First-principles data

YAlN2 (space group P3m1), +3% biaxial strain in the (0001) plane by PBEsol → Voigt–Reuss–Hill shear modulus 43.13 GPa, VRH Young's modulus 116.1 GPa, C11 180.0 GPa, C12 93.99 GPa, C13 106.6 GPa
In2AlP2As (space group I-4m2, tetragonal) by PBEsol (remark: without LO-TO splitting) → highest phonon wavenumber at q = 0 (without LO–TO splitting) 395 cm⁻¹